{"formula": "ZnSiS3", "sg": "P4_2/mnm, No. 136", "xc": "DFT-r2SCAN", "V/N [Å3/atom]": 22.1}
{"formula": "Mo4ReSi3", "sg": "I4/mcm, No. 140", "case": "(101) slab", "xc": "DFT-r2SCAN", "work function φ [eV]": 4.57}
{"formula": "Sb2S5", "sg": "P2_1, No. 4", "xc": "r2SCAN+rVV10", "rigidity modulus [GPa]": 6, "E [GPa]": 15}
{"formula": "GaSO3Cl2F", "sg": "P-1", "xc": "r2SCAN+rVV10", "total magnetic moment per atom [μB/atom]": 0.00}